First-principles data

Calculations on the O primary knock-on atom (PKA) in indium gallium zinc oxide InGaZnO4 (layered, Ga/Zn-ordered structure, axes b < a < c, bonded to 3 In and 1 Zn, 182-atom cell at 0 K, kicked about 3° off [010], 43° from pointing at a bonded neighbour, on a line that passes 0.2 Å from the O atom 3.3 Å ahead, one trajectory after a recoil of 14.3 eV) with r²SCAN molecular dynamics (remark: may be off, as a trajectory didn't conserve energy well; may depend on the k-points and the cell's size) yield a potential energy relative to the perfect crystal at 28.71 fs of 9.05 eV, a potential energy relative to the perfect crystal at 42.85 fs of 10.79 eV, a potential energy relative to the perfect crystal at 62.14 fs of 10.62 eV, a potential energy relative to the perfect crystal at 92.6 fs of 11.27 eV, a potential energy relative to the perfect crystal at 142.03 fs of 10.25 eV and a potential energy relative to the perfect crystal at 208.13 fs of 9.76 eV. Calculations on the Sb primary knock-on atom (PKA) in Sb2Te3 (tetradymite structure, bonded to 6 Te, 140-atom cell at 0 K, at r2SCAN+rVV10's lattice, kicked along [-0.84 1 -0.16 -0.28], 14° from pointing at a bonded neighbour, on a line that passes 0.8 Å from the Te atom 3.1 Å ahead, one trajectory after a recoil of 10.9 eV) with r²SCAN molecular dynamics yield a potential energy relative to the perfect crystal at 80.01 fs of 6.13 eV, a potential energy relative to the perfect crystal at 119.51 fs of 5.60 eV, a potential energy relative to the perfect crystal at 174.31 fs of 6.38 eV, a potential energy relative to the perfect crystal at 255.75 fs of 6.13 eV, a potential energy relative to the perfect crystal at 383.25 fs of 5.13 eV and a potential energy relative to the perfect crystal at 578.25 fs of 4.89 eV. With r²SCAN, we obtain for the Se primary knock-on atom (PKA) in tungsten selenide WSe2 (2H polytype, bonded to 3 W, 150-atom cell at 0 K, at r2SCAN+rVV10's lattice, kicked along [-1 0.24 0.76 0.03], 38° from pointing at a bonded neighbour, on a line that passes 1.0 Å from the Se atom 3.1 Å ahead, one trajectory after a recoil of 27.1 eV) (remark: not checked against measurements) a trajectory's peak potential energy above that of the defect-free crystal of 20.35 eV.